Calculated properties

Task: estimate the r2SCAN+D3(BJ) result for Br substituting for S (site 2 of 3) in WMoS3Se [P-3m1] (1 in 18) (remark: doubtful: the moment doesn't fit the electron count, so bands are partly filled on this k-mesh).
Answer: net spin magnetic moment per cell 0.625 μ_B and largest atomic spin magnetic moment 0.130 μ_B

Task: estimate the PBEsol+DMFT result for the (110) surface plane of Rh8Co [I4/mmm] (t_film = 11.3 Å) (remark: not the ground state).
Answer: largest lasting magnetic moment of any d shell in the paramagnetic regime 1.011 μ_B, highest instantaneous on-site magnetic moment of the d electrons 1.760 μ_B and effective mass enhancement 1.513

Task: estimate the rVV10 result for TaWSe4 [Pmma].
Answer: heat of formation -0.58 eV atom⁻¹

Q: What does MS-PBEl give for Ta2NbWS8 [Pmm2]?
A: The near-Fermi-level density of states (DOS, window half-width ≈ 0.4 eV) is 0.517 states/eV per atom.

Q: What does SevenNet-l3i5 (machine-learned potential) give for MgNi4Ga3 [R-3m]?
A: The lowest optical-branch frequency at the BZ center (negative for an imaginary mode) is 64.52 cm⁻¹.

Q: What does vdW-DF2 give for the (10-10) surface plane of Y6FeSn2 [P-62m] (t_film = 13.9 Å)?
A: The workfunction is 2.81 eV.

Task: estimate the r2SCAN meta-GGA result for a neutral nitrogen monovacancy (site 1 of 2) in Sc2Hf3NbN6 [C2/m] (36-atom simulation cell).
Answer: near-Fermi-level density of states (DOS, window half-width ≈ 0.4 eV) 0.254 states/eV per atom

Task: estimate the GAM result for a neutral Ta vacancy in HfTaB4 [P6/mmm] (54-atom cell).
Answer: near-Fermi-level density of states (DOS, window half-width ≈ 0.4 eV) 0.169 states/eV per atom

Q: What does rVV10 give for AsTe2 [P2_1]?
A: The near-Fermi-level density of states (DOS, window half-width ≈ 0.4 eV) is 0.377 states/eV per atom.

Q: What does HSE06 hybrid DFT give for Zr substituting for Ti in TiBi4 [C2/c] (1 in 6)?
A: The substitution energy is -0.14 eV.

Task: estimate the DFT (PBEsol) result for the (100) surface plane of Ho2SbO2 [I4/mmm] (t_film = 3.8 Å).
Answer: workfunction 4.95 eV

Task: estimate the r2SCAN+SOC result for Ag2CrO2 [P-3m1].
Answer: near-Fermi-level density of states (DOS, window half-width ≈ 0.2 eV) 0.351 states/eV per atom, largest atomic spin magnetic moment 2.731 μ_B and largest orbital moment magnitude on any atom 0.028 μ_B

Task: estimate the r2SCAN meta-GGA result for a neutral lead monovacancy (site 1 of 2) in Pb6S5Te [C2/m] (36 atoms per supercell, pure elements as reference).
Answer: ΔEf 2.40 eV

Q: What does HSE06 hybrid DFT give for zinc-site chromium in ZnTe (1 of 16 replaced)?
A: The calculated largest Eg near the Fermi energy is 1.547 eV, the calculated energy separation between the highest filled and lowest empty states is 0.000 eV, the net spin magnetic moment per cell is 4 μ_B and the largest atomic spin magnetic moment is 3.926 μ_B.
Experiment gives undoped ZnTe (F-43m) a band gap of 2.3 eV (bulk).

Q: What does BEEF-vdW give for aluminum-site silicon (5-fold site) in CaZn2Al2 [Cmme] (1 of 12 replaced)?
A: The near-Fermi-level density of states (DOS, window half-width ≈ 0.4 eV) is 0.323 states/eV per atom.

Task: estimate the HISS result for rhodium-site silver in MgTiIrRh [F-43m] (1 of 8 replaced).
Answer: near-Fermi-level density of states (DOS, window half-width ≈ 0.4 eV) 0.179 states/eV per atom

Task: estimate the DFT (PBEsol) result for Sc2AsSb [P4/mmm] (remark: without LO-TO splitting).
Answer: highest Γ-point phonon frequency 273 cm⁻¹

Task: estimate the r2SCAN meta-GGA result for Si substituting for Sn (site 3 of 3) in Ru5Sn7 [I4mm] (1 in 21).
Answer: a-axis lattice constant 8.555 Å, length of lattice vector c 6.343 Å, mean dopant–neighbour distance over the 5 closest atoms 2.551 Å and relative variation of the volume per atom -1.222 %

Task: estimate the DFT (PBEsol) result for ZrMoWO8 [Cm].
Answer: heat of formation -2.47 eV atom⁻¹

Task: estimate the r2SCAN meta-GGA result for Na3BrI2 [I4/mmm].
Answer: heat of formation -1.69 eV atom⁻¹

Task: estimate the HSE06 hybrid DFT result for Zr5AgSn3 [P63/mcm].
Answer: K0 118 GPa

Q: What does r2SCAN+SOC give for the (0001) surface plane of Nb4W3 [R-3m] (t_film = 13.0 Å)?
A: The workfunction is 4.18 eV.

Q: What does r2SCAN meta-GGA give for oxygen-site fluorine in Bi3Se3O [P6_3/m] (1 of 4 replaced)?
A: The a-axis lattice constant is 8.687 Å, the length of lattice vector c is 6.123 Å, the mean dopant–neighbour distance over the 3 closest atoms is 2.437 Å and the relative variation of the volume per atom is 0.084 %.

Task: estimate the MS1 result for the (100) surface of LaBiTe [Pnma] (4.0 Å film) (remark: doubtful: it includes the strain energy of another functional's geometry).
Answer: γ_surf 0.85 J m⁻²